Relaxed structures from a DFT study of an adlayer of CH2CHCH2 on Ir(100)

They can include metastable forms and reference structures, such as a clean host or a free molecule. Learned potentials proposed many of the starting structures, and made any amorphous part.

A slab (C24H40Ir80), relaxed in rev-vdW-DF2 with the first 48 atoms held:
144
Lattice="10.9144 0 0 0 10.9144 0 0 0 27.5" pbc="T T F"
Ir 0 0 6
Ir 2.729 0 6
Ir 5.457 0 6
Ir 8.186 0 6
Ir 0 2.729 6
Ir 2.729 2.729 6
Ir 5.457 2.729 6
Ir 8.186 2.729 6
Ir 0 5.457 6
Ir 2.729 5.457 6
Ir 5.457 5.457 6
Ir 8.186 5.457 6
Ir 0 8.186 6
Ir 2.729 8.186 6
Ir 5.457 8.186 6
Ir 8.186 8.186 6
Ir 1.364 1.364 7.929
Ir 4.093 1.364 7.929
Ir 6.822 1.364 7.929
Ir 9.55 1.364 7.929
Ir 1.364 4.093 7.929
Ir 4.093 4.093 7.929
Ir 6.822 4.093 7.929
Ir 9.55 4.093 7.929
Ir 1.364 6.822 7.929
Ir 4.093 6.822 7.929
Ir 6.822 6.822 7.929
Ir 9.55 6.822 7.929
Ir 1.364 9.55 7.929
Ir 4.093 9.55 7.929
Ir 6.822 9.55 7.929
Ir 9.55 9.55 7.929
Ir 0 0 9.859
Ir 2.729 0 9.859
Ir 5.457 0 9.859
Ir 8.186 0 9.859
Ir 0 2.729 9.859
Ir 2.729 2.729 9.859
Ir 5.457 2.729 9.859
Ir 8.186 2.729 9.859
Ir 0 5.457 9.859
Ir 2.729 5.457 9.859
Ir 5.457 5.457 9.859
Ir 8.186 5.457 9.859
Ir 0 8.186 9.859
Ir 2.729 8.186 9.859
Ir 5.457 8.186 9.859
Ir 8.186 8.186 9.859
Ir 1.373 1.344 11.819
Ir 4.087 1.362 11.839
Ir 6.793 1.384 11.84
Ir 9.557 1.363 11.799
Ir 1.37 4.089 11.773
Ir 4.129 4.086 11.833
Ir 9.534 4.1 11.826
Ir 1.364 6.835 11.786
Ir 4.111 6.811 11.798
Ir 1.344 9.558 11.827
Ir 4.082 9.552 11.798
Ir 6.826 9.55 11.823
Ir 6.823 4.09 11.878
Ir 6.851 6.8 11.852
Ir 9.534 6.843 11.861
Ir 9.548 9.524 11.856
Ir 8.175 0.039 13.619
Ir 2.714 2.775 13.63
Ir 0.025 5.466 13.572
Ir 2.711 5.458 13.621
Ir 2.737 8.157 13.592
Ir 5.451 8.177 13.576
Ir 10.856 0.007 13.683
Ir 0.048 2.748 13.656
Ir 8.233 2.709 13.668
Ir 5.463 5.5 13.715
Ir 0.063 8.144 13.749
Ir 5.421 10.875 13.671
Ir 2.678 0.003 13.759
Ir 5.414 2.711 13.768
Ir 8.226 5.439 13.771
Ir 8.15 8.222 13.777
C 8.655 0.676 15.603
C 2.16 3.45 15.595
C 2.236 4.92 15.603
C 4.926 10.263 15.649
C 9.988 0.052 15.652
C 8.61 2.141 15.672
C 0.789 2.912 15.662
H 9.639 4.396 15.682
C 3.473 10.061 15.696
C 9.008 5.271 15.837
C 5.344 5.704 15.808
C 2.522 0.179 15.89
H 6.226 1.683 15.931
C 5.643 2.609 15.946
H 1.267 5.373 15.852
H 3.837 7.263 15.859
C 7.878 8.128 15.949
C 0.378 8.216 15.901
H 3.128 9.037 15.878
H 0.802 9.225 15.919
H 5.443 9.328 15.879
H 6.301 3.471 16.047
H 4.755 4.807 16.023
H 9.671 6.135 15.963
H 6.997 7.476 15.954
H 9.897 9.942 15.989
H 0.759 1.911 16.09
H 9.523 2.573 16.074
H 7.87 0.17 16.176
H 2.868 1.164 16.178
H 7.763 2.502 16.244
H 2.908 2.978 16.239
H 0.126 3.582 16.231
H 6.346 5.56 16.227
H 8.744 7.514 16.181
H 5.279 0.149 16.311
H 10.695 0.595 16.296
H 2.996 5.329 16.274
H 10.265 8.261 16.265
H 1.556 10.818 16.311
C 4.685 6.873 16.43
H 2.258 7.385 16.653
C 1.183 7.407 16.827
C 7.701 9.115 17.032
C 4.765 2.536 17.131
H 7.751 4.032 17.125
C 8.224 5.012 17.061
H 6.746 9.638 17.088
H 4.223 1.6 17.295
C 4.979 7.41 17.625
C 0.741 6.792 17.937
H 4.385 8.231 18.035
C 4.71 3.433 18.135
H 5.252 4.38 18.11
H 9.519 8.844 18.146
C 8.541 9.323 18.064
C 8.125 5.768 18.169
H 10.6 6.744 18.204
H 5.817 7.055 18.228
H 8.539 6.77 18.258
H 1.443 6.294 18.609
H 8.269 10.008 18.87
H 4.115 3.229 19.027
H 7.591 5.384 19.041

A slab (C24H40Ir80), relaxed in rev-vdW-DF2 with the first 48 atoms held:
144
Lattice="10.9144 0 0 0 10.9144 0 0 0 27.5" pbc="T T F"
Ir 0 0 6
Ir 2.729 0 6
Ir 5.457 0 6
Ir 8.186 0 6
Ir 0 2.729 6
Ir 2.729 2.729 6
Ir 5.457 2.729 6
Ir 8.186 2.729 6
Ir 0 5.457 6
Ir 2.729 5.457 6
Ir 5.457 5.457 6
Ir 8.186 5.457 6
Ir 0 8.186 6
Ir 2.729 8.186 6
Ir 5.457 8.186 6
Ir 8.186 8.186 6
Ir 1.364 1.364 7.929
Ir 4.093 1.364 7.929
Ir 6.822 1.364 7.929
Ir 9.55 1.364 7.929
Ir 1.364 4.093 7.929
Ir 4.093 4.093 7.929
Ir 6.822 4.093 7.929
Ir 9.55 4.093 7.929
Ir 1.364 6.822 7.929
Ir 4.093 6.822 7.929
Ir 6.822 6.822 7.929
Ir 9.55 6.822 7.929
Ir 1.364 9.55 7.929
Ir 4.093 9.55 7.929
Ir 6.822 9.55 7.929
Ir 9.55 9.55 7.929
Ir 0 0 9.859
Ir 2.729 0 9.859
Ir 5.457 0 9.859
Ir 8.186 0 9.859
Ir 0 2.729 9.859
Ir 2.729 2.729 9.859
Ir 5.457 2.729 9.859
Ir 8.186 2.729 9.859
Ir 0 5.457 9.859
Ir 2.729 5.457 9.859
Ir 5.457 5.457 9.859
Ir 8.186 5.457 9.859
Ir 0 8.186 9.859
Ir 2.729 8.186 9.859
Ir 5.457 8.186 9.859
Ir 8.186 8.186 9.859
Ir 1.378 1.358 11.797
Ir 4.091 1.363 11.838
Ir 9.55 1.359 11.805
Ir 1.368 4.093 11.772
Ir 4.122 4.087 11.833
Ir 9.527 4.098 11.829
Ir 1.363 6.833 11.784
Ir 4.106 6.811 11.799
Ir 9.547 9.519 11.845
Ir 1.344 9.556 11.805
Ir 4.087 9.553 11.796
Ir 6.842 9.566 11.836
Ir 6.805 1.379 11.853
Ir 6.819 4.087 11.88
Ir 6.847 6.801 11.852
Ir 9.528 6.84 11.86
Ir 0.041 2.747 13.649
Ir 2.704 2.774 13.637
Ir 0.017 5.468 13.573
Ir 2.7 5.457 13.626
Ir 2.729 8.159 13.59
Ir 5.444 8.18 13.575
Ir 0.031 10.909 13.618
Ir 8.156 0.01 13.715
Ir 8.224 2.715 13.676
Ir 5.452 5.502 13.716
Ir 0.055 8.152 13.742
Ir 5.42 10.878 13.671
Ir 2.677 0.004 13.755
Ir 5.404 2.714 13.768
Ir 8.222 5.439 13.775
Ir 8.139 8.202 13.775
C 9.527 10.874 15.475
H 10.485 0.521 15.598
C 2.099 3.431 15.596
C 2.169 4.905 15.597
C 4.892 10.278 15.643
C 8.371 0.777 15.713
C 8.521 2.229 15.708
C 0.725 2.887 15.672
H 9.566 4.38 15.725
C 3.438 10.076 15.687
H 1.198 5.362 15.84
C 5.289 5.707 15.807
H 3.789 7.272 15.843
C 2.485 0.193 15.883
H 6.194 1.721 15.944
C 5.59 2.631 15.948
C 8.974 5.284 15.857
H 6.933 7.437 15.934
C 7.808 8.092 15.949
C 0.283 8.291 15.888
H 3.094 9.055 15.871
H 0.634 9.329 15.935
H 5.4 9.337 15.868
H 9.538 9.898 15.928
H 6.223 3.51 16.049
H 4.692 4.814 16.014
H 9.678 6.118 15.977
H 0.69 1.893 16.129
H 9.496 2.538 16.077
H 2.823 1.178 16.178
H 0.065 3.568 16.231
H 6.284 5.56 16.24
H 8.676 7.482 16.182
H 5.248 0.157 16.312
H 7.575 0.337 16.317
H 7.746 2.725 16.275
H 2.846 2.973 16.251
H 2.919 5.316 16.282
H 10.174 8.259 16.264
H 1.518 10.827 16.304
C 4.625 6.875 16.426
H 2.207 7.476 16.544
C 1.146 7.501 16.783
C 7.607 9.067 17.04
C 4.71 2.539 17.13
H 7.606 4.155 17.147
C 8.169 5.086 17.082
H 6.629 9.541 17.112
H 4.189 1.591 17.293
C 4.901 7.402 17.629
C 0.769 6.879 17.91
H 4.302 8.221 18.036
C 4.635 3.434 18.135
H 5.153 4.393 18.112
H 9.453 8.901 18.131
C 8.449 9.326 18.058
C 8.14 5.833 18.199
H 10.646 6.826 18.238
H 5.73 7.042 18.242
H 8.643 6.791 18.3
H 1.509 6.378 18.539
H 8.149 9.996 18.867
H 4.043 3.216 19.026
H 7.575 5.49 19.069

A slab (Ir80), relaxed in rev-vdW-DF2 with the first 48 atoms held:
80
Lattice="10.9144 0 0 0 10.9144 0 0 0 27.5" pbc="T T F"
Ir 0 0 6
Ir 2.729 0 6
Ir 5.457 0 6
Ir 8.186 0 6
Ir 0 2.729 6
Ir 2.729 2.729 6
Ir 5.457 2.729 6
Ir 8.186 2.729 6
Ir 0 5.457 6
Ir 2.729 5.457 6
Ir 5.457 5.457 6
Ir 8.186 5.457 6
Ir 0 8.186 6
Ir 2.729 8.186 6
Ir 5.457 8.186 6
Ir 8.186 8.186 6
Ir 1.364 1.364 7.929
Ir 4.093 1.364 7.929
Ir 6.822 1.364 7.929
Ir 9.55 1.364 7.929
Ir 1.364 4.093 7.929
Ir 4.093 4.093 7.929
Ir 6.822 4.093 7.929
Ir 9.55 4.093 7.929
Ir 1.364 6.822 7.929
Ir 4.093 6.822 7.929
Ir 6.822 6.822 7.929
Ir 9.55 6.822 7.929
Ir 1.364 9.55 7.929
Ir 4.093 9.55 7.929
Ir 6.822 9.55 7.929
Ir 9.55 9.55 7.929
Ir 0 0 9.859
Ir 2.729 0 9.859
Ir 5.457 0 9.859
Ir 8.186 0 9.859
Ir 0 2.729 9.859
Ir 2.729 2.729 9.859
Ir 5.457 2.729 9.859
Ir 8.186 2.729 9.859
Ir 0 5.457 9.859
Ir 2.729 5.457 9.859
Ir 5.457 5.457 9.859
Ir 8.186 5.457 9.859
Ir 0 8.186 9.859
Ir 2.729 8.186 9.859
Ir 5.457 8.186 9.859
Ir 8.186 8.186 9.859
Ir 1.364 1.364 11.821
Ir 4.093 1.364 11.821
Ir 6.822 1.364 11.821
Ir 9.55 1.364 11.821
Ir 1.364 4.093 11.82
Ir 4.093 4.093 11.821
Ir 6.821 4.093 11.821
Ir 9.55 4.093 11.821
Ir 1.364 6.822 11.821
Ir 4.093 6.821 11.821
Ir 6.821 6.822 11.821
Ir 9.55 6.822 11.821
Ir 1.364 9.55 11.821
Ir 4.093 9.55 11.821
Ir 6.822 9.55 11.821
Ir 9.55 9.55 11.821
Ir 0 0 13.641
Ir 2.729 0 13.641
Ir 5.457 0 13.641
Ir 8.186 0 13.641
Ir 0 2.729 13.641
Ir 2.729 2.729 13.64
Ir 5.457 2.729 13.641
Ir 8.186 2.729 13.641
Ir 0 5.457 13.64
Ir 2.728 5.457 13.641
Ir 5.457 5.457 13.641
Ir 8.186 5.457 13.641
Ir 0 8.186 13.641
Ir 2.729 8.186 13.641
Ir 5.457 8.186 13.641
Ir 8.186 8.186 13.641
